When CdHOBr [P63mc] (+4.5% biaxial strain in the (0001) plane) is calculated with r²SCAN, the static k value is 10.5. When Zn5SeTe4 [I-4m2] is calculated with GGA-PBEsol (remark: doubtful), the static k value is 11.5. When BaC2 [C2/c] is calculated with GGA-PBEsol, the static k value is 10.5. We ran GGA-PBEsol on ScAlO3 [R3c] and found that its static k value is 15.5.